DFT results

| Formula | Space group | Functional | Remark | Excess enthalpy over a mechanical mixture of P6/mmm LaCu5 and P6/mmm LaPt5 [meV/atom] |
|---|---|---|---|---|
| LaCu2Pt3 | #65 | RPBE | doubtful: it includes the strain energy of another functional's geometry | -128.5 |